First-principles data

Crystal & Space group & Functional & Result \\
\hline
Fm-3m TiN(100) on P42/mnm ZnSb2O6(100) & - & r2SCAN+rVV10 & shortest distance across 1.70 Å; interface dipole -3.41 eV \\
Ga$_{0.0625}$In$_{0.9375}$As/AlAs heterostructure, strained to In$_{0.49}$Ga$_{0.51}$As (110) & - & HSE06 + spin-orbit coupling & electron barrier from the first layer into the second 0.836 eV; hole barrier from the first layer into the second 0.593 eV; calculated first layer's gap 0.396 eV; calculated second layer's gap 1.83 eV \\
cubic RbF(100) deposited on zircon-type TaBO$_{4}$(110) & - & r2SCAN+rVV10 with HSE06 band edges & valence offset (film less substrate) -1.05 eV; conduction offset (film less substrate) 1.40 eV \\
Bi$_{2}$In$_{2}$O$_{7}$ & Fd-3m & DFT (r2SCAN) & formation energy -1.2 eV/atom \\